| compound | space group | method | remark | enthalpy of mixing ΔH_mix from the Fm-3m end members ZnO2 and ZnSe2 [meV per atom] |
|---|---|---|---|---|
| Zn2SeO3 | Pn-3m | revTPSS | doubtful: it includes the strain energy of another functional's geometry | 141.6 |
| Zn2Se3O | Pn-3m | DFT-r2SCAN | doubtful: the cell and its end members may not have kept one structure | 114.9 |